DFT results

| Compound | Space group | Functional | Total magnetic moment per atom [Bohr magnetons per atom] |
|---|---|---|---|
| Mn4FeIr3 | #139 | optB88-vdW | 1.85 |